Calculated properties

With DD-RSH-CAM with spin-orbit coupling, we obtain for Fr3AlCl6 in P42/m a computed band gap of 7.64 eV.